rVV10 run on ordered In₀.₂₅Ga₀.₇₅Te₀.₂₅Se₀.₇₅ (Cm, no. 8), two-dimensional (2D) nanosheet, 1 layer finished: mean electron effective mass = 0.15 electron masses
r2SCAN+SOC run on hafnium titanium niobium nitride HfTi₂NbN₄ (P4mm, no. 99), neutral titanium vacancy defect (site 1 of 2), 32-atom cell, from the pure elements (remark: doubtful) finished: formation energy = 2.6 eV
r2SCAN meta-GGA run on Rh-Co compound RhCo₂ (P4/nmm, no. 129) finished: net magnetic moment = 1.5 μB per atom
r2SCAN meta-GGA run on Ti-Mo-Co compound TiMo₆Co (C2/m, no. 12) finished: lattice constant a = 9.829 Å, lattice constant b = 3.135 Å, lattice constant c = 8.811 Å